Calculated properties

Calculations on Pt₇Co₂ (Fmmm) with SOGGA yield a density of electronic states g(E) within roughly 0.2 eV on either side of the Fermi level of 1.084 states/eV per atom, a spin polarization around the Fermi energy of -38.08 % and a highest spin moment of any atom of 2.067 μ_B.
With SG4, we obtain for the (100) surface of Ga₃Sr₂ (Fdd2) (t_film = 15.6 Å) a density of electronic states g(E) within roughly 0.2 eV on either side of the Fermi level of 0.598 states/eV per atom.
With HSE06, we obtain for a film, in (010) orientation, of Ag₂Sr₂Ge (around 12 Å in thickness, indices relative to the ordered structure's axes, outermost Ag exchanged for Au) a density of electronic states g(E) within roughly 0.2 eV on either side of the Fermi level of 0.349 states/eV per atom.
Calculations on the (100) surface of Ni₅Mo (Cmmm) (t_film = 3.6 Å) with SCAN+rVV10 yield a density of electronic states g(E) within roughly 0.2 eV on either side of the Fermi level of 1.441 states/eV per atom.
With PBEsol, we obtain for a film, in (101) orientation, of AuPtCa₄ (t_film ≈ 12 Å, surface ∥ parent {111}_cubic, outermost Ca → Y) a density of electronic states g(E) within roughly 0.2 eV on either side of the Fermi level of 0.929 states/eV per atom.
With HSE06, we obtain for the (100) surface of InCo₂Hf₂ (P4/mbm) (t_film = 3.5 Å) a density of electronic states g(E) within roughly 0.2 eV on either side of the Fermi level of 0.550 states/eV per atom.
Calculations on the (110) surface of CoAg3Zn4 (P4/mmm) (8.0 Å film) with r2SCAN yield a density of electronic states g(E) within roughly 0.2 eV on either side of the Fermi level of 0.323 states/eV per atom and a highest spin moment of any atom of 1.775 μ_B.
With optB88-vdW, we obtain for a film, in (100) orientation, of IrSr₂O₃ (around 7 Å in thickness, indices relative to the ordered structure's axes, outermost Ir exchanged for Rh) a density of electronic states g(E) within roughly 0.2 eV on either side of the Fermi level of 0.323 states/eV per atom and a highest spin moment of any atom of 0.002 μ_B.
With LDA, we obtain for the (112̄0) surface of Al₂PtSr (R3̄m) (t_film = 10.8 Å) (remark: doubtful) a density of electronic states g(E) within roughly 0.2 eV on either side of the Fermi level of 0.662 states/eV per atom.
With HSE06, we obtain for the (112̄0) surface of TaHfB₄ (P6/mmm) (t_film = 9.3 Å) a density of electronic states g(E) within roughly 0.2 eV on either side of the Fermi level of 0.122 states/eV per atom.
With PBEsol, we obtain for the (101) surface of PdYAs₂ (P4/nmm) (t_film = 11.1 Å) a density of electronic states g(E) within roughly 0.2 eV on either side of the Fermi level of 0.570 states/eV per atom.
Calculations on the (100) surface of rutile chromium dioxide (P4₂/mnm) (t_film = 6.6 Å) with r2SCAN yield a density of electronic states g(E) within roughly 0.2 eV on either side of the Fermi level of 0.384 states/eV per atom, a spin polarization around the Fermi energy of 100 % and a highest spin moment of any atom of 2.485 μ_B.
Calculations on the (001) surface of CoHfGe (Pnma) (t_film = 14.2 Å) with HSE06 yield a density of electronic states g(E) within roughly 0.2 eV on either side of the Fermi level of 0.510 states/eV per atom.
With r2SCAN, we obtain for the (110) surface of AlCuNi₂ (Pmmm) (t_film = 8.2 Å) a density of electronic states g(E) within roughly 0.2 eV on either side of the Fermi level of 0.414 states/eV per atom.
Calculations on the (101) surface of SnGaPt₄ (P4/mmm) (t_film = 10.2 Å) with r2SCAN yield a density of electronic states g(E) within roughly 0.2 eV on either side of the Fermi level of 0.323 states/eV per atom.
Calculations on the (101̄0) surface of GaRhLa (P6̄2m) (t_film = 6.1 Å) with MS-PBEl yield a density of electronic states g(E) within roughly 0.2 eV on either side of the Fermi level of 0.640 states/eV per atom.
Calculations on RuSrGe₃ (P6₃/mmc) with HSE06 (remark: doubtful) yield a density of electronic states g(E) within roughly 0.2 eV on either side of the Fermi level of 0.159 states/eV per atom.
With HSE06, we obtain for the (0001) surface of IrCo (R-3m) (8.3 Å film) a density of electronic states g(E) within roughly 0.2 eV on either side of the Fermi level of 0.343 states/eV per atom, a spin polarization around the Fermi energy of -20.47 % and a highest spin moment of any atom of 2.236 μ_B.
Calculations on the (110) surface of ZnAg₄Sc₅ (P4/mmm) (t_film = 4.8 Å) with PBEsol yield a density of electronic states g(E) within roughly 0.2 eV on either side of the Fermi level of 1.375 states/eV per atom.
With HSE06, we obtain for the (001) surface of Pt₂Rh (I4₁/amd) (t_film = 5.8 Å) a density of electronic states g(E) within roughly 0.2 eV on either side of the Fermi level of 1.163 states/eV per atom.
With PBEsol, we obtain for the (112̄0) surface of Ni₅PtCo (R3m) (t_film = 5.1 Å) a density of electronic states g(E) within roughly 0.2 eV on either side of the Fermi level of 1.724 states/eV per atom, a spin polarization around the Fermi energy of -77.93 % and a highest spin moment of any atom of 1.934 μ_B.
With r2SCAN, we obtain for NiCo (Pnma) a density of electronic states g(E) within roughly 0.2 eV on either side of the Fermi level of 0.672 states/eV per atom, a spin polarization around the Fermi energy of -61.13 % and a highest spin moment of any atom of 1.990 μ_B. Experimentally, NiCo (Fm-3m) has an ordered moment of 1.8 μB (for Co, neutron diffraction).
With r²SCAN+rVV10, we obtain for Mn2AlSi (P4/mmm) a density of electronic states g(E) within roughly 0.2 eV on either side of the Fermi level of 0.708 states/eV per atom, a ⟨v_F⟩ of 3.021 10⁵ m/s, a spin polarization around the Fermi energy of -82.16 % and a highest spin moment of any atom of 1.425 μ_B.
With r²SCAN+SOC, we obtain for the (110) surface of Ir3ZnGa2 (P4/mmm) (8.5 Å film) a density of electronic states g(E) within roughly 0.2 eV on either side of the Fermi level of 0.528 states/eV per atom.
With PBEsol, we obtain for the (110) surface of rutile molybdenum dioxide (P4₂/mnm) (t_film = 6.5 Å) a density of electronic states g(E) within roughly 0.2 eV on either side of the Fermi level of 0.656 states/eV per atom, a spin polarization around the Fermi energy of -2.70 % and a highest spin moment of any atom of 0.272 μ_B.
With PBEsol, we obtain for the (100) surface of TaBa₂As₃ (Cmcm) (t_film = 12.8 Å) (remark: doubtful) a density of electronic states g(E) within roughly 0.2 eV on either side of the Fermi level of 0.307 states/eV per atom.
With r2SCAN, we obtain for the (001) surface of In₆Co₄Ca (I4̄2m) (t_film = 9.5 Å) a density of electronic states g(E) within roughly 0.2 eV on either side of the Fermi level of 0.565 states/eV per atom and a highest spin moment of any atom of 1.722 μ_B.
With HSE06, we obtain for the (100) surface of Y5PtSe4 (I4/mmm) (4.0 Å film) a density of electronic states g(E) within roughly 0.2 eV on either side of the Fermi level of 0.803 states/eV per atom.
Calculations on the (001) surface of MnGaSn (I4/mmm) (6.1 Å film) with v2-sregTM yield a density of electronic states g(E) within roughly 0.2 eV on either side of the Fermi level of 0.583 states/eV per atom, a spin polarization around the Fermi energy of 8.21 % and a highest spin moment of any atom of 3.246 μ_B.
Calculations on a film, in (101) orientation, of Sc₂Y₂La (around 12 Å in thickness, indices relative to the ordered structure's axes, outermost Sc exchanged for Lu) with PBEsol yield a density of electronic states g(E) within roughly 0.2 eV on either side of the Fermi level of 1.619 states/eV per atom.
With r2SCAN, we obtain for the (001) surface of Co₆Fe₅Si (Immm) (t_film = 5.9 Å) a density of electronic states g(E) within roughly 0.2 eV on either side of the Fermi level of 0.608 states/eV per atom, a spin polarization around the Fermi energy of -43.58 % and a highest spin moment of any atom of 3.194 μ_B.
Calculations on Ta₂Ti₂C₃ (C2/m) with HSE06 yield a density of electronic states g(E) within roughly 0.2 eV on either side of the Fermi level of 0.241 states/eV per atom.